Calculated properties

formula; symmetry; case; functional; result
M'-yttrium tantalate (010) surface; P2/c; 5.5 Å film; DFT-PBE; "mean nearest-neighbor separation 1.954 angstrom; height difference between the highest and lowest nuclei in the film 4.563 angstrom; shortest interatomic distance 1.847 angstrom"
alpha-cadmium sulphate (100) surface; Pmn21; 13.0 Å film; PET-OMAD-S (machine-learned potential); E_surf 0.39 J/m²